First-principles data

a-SiC0.328N0.311 (mass density 2.745 g cm⁻³) / r2SCAN meta-GGA (remark: a learned potential made the glass) / static dielectric constant: 15.5
a-SiB:H (30 at.% Si, 43 at.% B and 27 at.% H, mass density 2.060 g cm⁻³) / r2SCAN meta-GGA (remark: a learned potential made the glass) / static dielectric constant: 14.1